## HfMo7N12 (space group Cm), (023) surface
r²SCAN results
surface energy: 1.8 J m⁻²